Computed values

r2SCAN meta-GGA predicts that an In atom (bonded to 4 O and 1 H; to 5 O without the defect; 1.90 Å from the defect) at an O vacancy holding one H (charge +1; as H on metal; the missing O was bonded to 1 In, 1 Ga and 1 Zn; nearest metals Zn at 1.9 Å, In at 2.1 Å, Ga at 2.7 Å, Zn at 3.4 Å and Zn at 3.4 Å) in InGaZnO$_4$ in a low-density amorphous state at 5.53 g/cm³ (remark: not checked against measurements; a learned potential made the glass; includes a lasting rearrangement of the glass; without the cell's charged background, about 0.2 eV higher per unit of positive charge; with the core hole its sign may differ) has an initial-state In 1s binding-energy shift (relative to its element's mean in the defect-free film) of 0.27 eV and an initial-state In 1s binding-energy shift (relative to the same atom without the defect) of 0.21 eV.
r2SCAN meta-GGA predicts that an In atom (with a share of the trapped electrons; neighbours O at 2.19, 2.20 and 2.21 Å; nearest metal Zn at 2.75 Å; 1.45 Å from the defect) at an O vacancy (charge 0; the missing O was bonded to 1 In, 1 Ga and 2 Zn; nearest metals In at 1.4 Å, Zn at 1.8 Å, Zn at 2.6 Å, Ga at 3.0 Å and Ga at 3.6 Å) in amorphous oxide with a metal composition of In:Ga:Zn = 3:1:2 (remark: not checked against measurements; a learned potential made the glass; with the core hole its sign may differ) has an initial-state In 1s binding-energy shift (relative to its element's mean in the defect-free film) of 0.32 eV and an initial-state In 1s binding-energy shift (relative to the same atom without the defect) of -0.07 eV.
r2SCAN meta-GGA predicts that an In atom (bonded to 5 O; to 6 O without the defect; 3.95 Å from the defect) at an O vacancy (charge +2; the missing O was bonded to 1 In, 1 Ga and 2 Zn; nearest metals Zn at 2.4 Å, In at 2.4 Å, Zn at 2.6 Å, Ga at 2.8 Å and Ga at 3.6 Å) in amorphous oxide with a metal composition of In:Ga:Zn = 1:1:2 (remark: not checked against measurements; a learned potential made the glass; includes a lasting rearrangement of the glass; without the cell's charged background, about 0.2 eV higher per unit of positive charge; with the core hole its sign may differ) has an initial-state In 1s binding-energy shift (relative to its element's mean in the defect-free film) of 0.15 eV and an initial-state In 1s binding-energy shift (relative to the same atom without the defect) of 0.17 eV.
r2SCAN meta-GGA gives an In atom (bonded to 6 O; 3.92 Å from the defect) at interstitial H (charge +1; as a hydroxyl; nearest metals Zn at 2.4 Å, Zn at 2.5 Å, In at 2.5 Å, Zn at 2.5 Å and Ga at 2.6 Å) in amorphous oxide with a metal composition of In:Ga:Zn = 5:1:6 (remark: not checked against measurements; a learned potential made the glass; without the cell's charged background, about 0.2 eV higher per unit of positive charge; with the core hole its sign may differ) an initial-state In 1s binding-energy shift (relative to its element's mean in the defect-free film) of 0.25 eV and an initial-state In 1s binding-energy shift (relative to the same atom without the defect) of 0.02 eV.
r2SCAN meta-GGA gives an In atom (bonded to 5 O; 3.38 Å from the defect) at interstitial H (charge +1; as a hydroxyl; nearest metals In at 2.6 Å, Ga at 2.6 Å, In at 2.6 Å, Ga at 2.6 Å and In at 2.9 Å) in amorphous In-Ga-Zn oxide (In:Ga:Zn = 2:1:1) (remark: not checked against measurements; a learned potential made the glass; includes a lasting rearrangement of the glass; without the cell's charged background, about 0.2 eV higher per unit of positive charge; with the core hole its sign may differ) an initial-state In 1s binding-energy shift (relative to its element's mean in the defect-free film) of 0.13 eV and an initial-state In 1s binding-energy shift (relative to the same atom without the defect) of -0.04 eV.
r2SCAN meta-GGA predicts that an In atom (bonded to 4 O; 3.21 Å from the defect) at an O vacancy holding two H (charge +2; as one H on metal and a hydroxyl; the missing O was bonded to 3 In and 1 Ga; nearest metals Ga at 1.7 Å, In at 2.3 Å, In at 2.6 Å, In at 2.9 Å and In at 3.3 Å) in amorphous oxide with a metal composition of In:Ga:Zn = 3:1:1 (remark: not checked against measurements; a learned potential made the glass; without the cell's charged background, about 0.2 eV higher per unit of positive charge; with the core hole its sign may differ) has an initial-state In 1s binding-energy shift (relative to its element's mean in the defect-free film) of -0.07 eV and an initial-state In 1s binding-energy shift (relative to the same atom without the defect) of 0.07 eV.
r2SCAN meta-GGA gives an In atom (bonded to 5 O; 3.70 Å from the defect) at an O vacancy holding two H (charge +2; as one H on metal and a hydroxyl; the missing O was bonded to 3 In and 1 Ga; nearest metals Ga at 1.8 Å, In at 2.3 Å, In at 2.3 Å, In at 2.3 Å and In at 3.5 Å) in amorphous oxide with a metal composition of In:Ga:Zn = 5:1:3 (remark: not checked against measurements; a learned potential made the glass; without the cell's charged background, about 0.2 eV higher per unit of positive charge; with the core hole its sign may differ) an initial-state In 1s binding-energy shift (relative to its element's mean in the defect-free film) of -0.12 eV and an initial-state In 1s binding-energy shift (relative to the same atom without the defect) of -0.04 eV.
r2SCAN meta-GGA predicts that an In atom (bonded to 6 O; 3.98 Å from the defect) at interstitial H (charge -1; as a hydroxyl; nearest metals In at 2.5 Å, In at 2.5 Å, In at 2.6 Å, In at 2.8 Å and In at 2.8 Å) in In$_2$O$_3$ in the amorphous phase (remark: not checked against measurements; a learned potential made the glass; it may ionize in a larger cell; metals trap two of the electrons, and in HSE06 such forms are almost never as stable as charge +1; includes a lasting rearrangement of the glass; without the cell's charged background, about 0.2 eV higher per unit of positive charge; with the core hole its sign may differ) has an initial-state In 1s binding-energy shift (relative to its element's mean in the defect-free film) of 0.07 eV and an initial-state In 1s binding-energy shift (relative to the same atom without the defect) of 0.10 eV.
r2SCAN meta-GGA gives an In atom (bonded to 5 O; 2.66 Å from the defect) at interstitial H (charge +1; as a hydroxyl; nearest metals Ga at 2.4 Å, In at 2.6 Å, In at 2.7 Å, In at 2.8 Å and In at 3.1 Å) in amorphous oxide with a metal composition of In:Ga:Zn = 2:1:3 (remark: not checked against measurements; a learned potential made the glass; without the cell's charged background, about 0.2 eV higher per unit of positive charge; with the core hole its sign may differ) an initial-state In 1s binding-energy shift (relative to its element's mean in the defect-free film) of 0.28 eV and an initial-state In 1s binding-energy shift (relative to the same atom without the defect) of 0.07 eV.
r2SCAN meta-GGA gives an In atom (bonded to 5 O; 3.90 Å from the defect) at interstitial H (charge -1; as H on metal; nearest metals In at 1.7 Å, In at 2.4 Å, In at 3.1 Å, Zn at 3.3 Å and Zn at 3.6 Å) in amorphous oxide with a metal composition of In:Ga:Zn = 4:2:3 (remark: not checked against measurements; a learned potential made the glass; usually not the lowest form at this charge; without the cell's charged background, about 0.2 eV higher per unit of positive charge; with the core hole its sign may differ) an initial-state In 1s binding-energy shift (relative to its element's mean in the defect-free film) of -0.10 eV and an initial-state In 1s binding-energy shift (relative to the same atom without the defect) of -0.02 eV.
r2SCAN meta-GGA predicts that an In atom (bonded to 5 O; 3.93 Å from the defect) at interstitial H (charge -1; as H on metal; nearest metals Ga at 1.5 Å, Ga at 2.3 Å, Zn at 2.5 Å, Zn at 3.0 Å and Ga at 3.1 Å) in amorphous oxide with a metal composition of In:Ga:Zn = 1:1:4 (remark: not checked against measurements; a learned potential made the glass; usually not the lowest form at this charge; without the cell's charged background, about 0.2 eV higher per unit of positive charge; with the core hole its sign may differ) has an initial-state In 1s binding-energy shift (relative to its element's mean in the defect-free film) of 0.10 eV and an initial-state In 1s binding-energy shift (relative to the same atom without the defect) of -0.04 eV.
r2SCAN meta-GGA gives an In atom (neighbours O at 2.12, 2.17, 2.17, 2.20, 2.21 and 2.24 Å; nearest metal Zn at 3.02 Å) in amorphous In-Zn oxide (In:Zn = 2:1) (defect-free, quenched sample 1) (remark: not checked against measurements; a learned potential made the glass) an initial-state In 1s binding-energy shift (relative to its element's mean in the defect-free film) of -0.29 eV.
r2SCAN meta-GGA gives an In atom (bonded to 6 O; 2.85 Å from the defect) at interstitial H (charge -1; as H on metal; nearest metals In at 1.8 Å, In at 2.0 Å, In at 2.9 Å, In at 2.9 Å and In at 3.0 Å) in amorphous In-Zn mixed oxide with a molar In-to-Zn ratio of 1:1 (remark: not checked against measurements; a learned potential made the glass; usually not the lowest form at this charge; without the cell's charged background, about 0.2 eV higher per unit of positive charge; with the core hole its sign may differ) an initial-state In 1s binding-energy shift (relative to its element's mean in the defect-free film) of -0.21 eV and an initial-state In 1s binding-energy shift (relative to the same atom without the defect) of 0.10 eV.
r2SCAN meta-GGA predicts that an In atom (neighbours O at 2.06, 2.07, 2.10, 2.18, 2.29 and 2.54 Å; nearest metal Zn at 3.07 Å) in amorphous oxide with a metal composition of In:Ga:Zn = 4:1:1 (defect-free, quenched sample 1) (remark: not checked against measurements; a learned potential made the glass) has an initial-state In 1s binding-energy shift (relative to its element's mean in the defect-free film) of -0.10 eV.